PBE predicts that tetragonal PbSn (P4/nmm, tetragonal) (m/n superlattice, m = 2, n = 2) has a calculated density of 9.017 g/cc, an average nearest-neighbor distance ⟨d_NN⟩ of 3.428 angstrom, a lattice parameter a of 3.496 angstrom, a c of 9.819 angstrom, a mean interatomic distance between lead and its 12 nearest neighbouring atoms of 3.527 angstrom and a mean interatomic distance between tin and its 12 nearest neighbouring atoms of 3.451 angstrom.

LDA gives orthorhombic MoWTa (Fmm2, orthorhombic) an electronic DOS in a window of about ±0.4 eV centered on the Fermi energy of 0.497 states/eV per atom.

PBEsol predicts that trigonal Al2AsP (P3m1, trigonal) (m/n superlattice, m = 4, n = 4) has an electron band mass of 0.37 m_0.

RPBE gives hexagonal TiHfCN (P-6m2, hexagonal) (m/n superlattice, m = 4, n = 4) a calculated VBM–CBM gap of 0.0 eV.